{"formula": "amorphous Ga-Zn oxide (Ga:Zn = 1:1)", "case": "O atom (bonded to 1 Ga and 3 Zn; 3.18 Å from the defect) at interstitial H (charge -1; as H on metal; nearest metals Zn at 1.6 Å, Ga at 2.2 Å, Ga at 2.4 Å, Ga at 2.9 Å and Ga at 3.0 Å)", "xc": "DFT-r2SCAN", "remark": "such values missed their lab check; a learned potential made the glass; usually not the lowest form at this charge", "C_Q(¹⁷O) [MHz]": 2.19, "quadrupolar asymmetry": 0.89}
{"formula": "amorphous InGaZnO₄ quenched at 270 K/ps", "case": "O atom (bonded to 2 In and 1 Ga at 1.82 to 2.12 Å), pristine, quenched model 6", "xc": "LAK on r2SCAN geometries", "remark": "such values missed their lab check; a learned potential made the glass", "C_Q(¹⁷O) [MHz]": 5.02}